[r²SCAN+U and HSE06] elpasolite Rb2NaCrF6: static dielectric constant ε_0 = 6
[r²SCAN and HSE06] AgSO4·H2O (P-1): static dielectric constant ε_0 = 7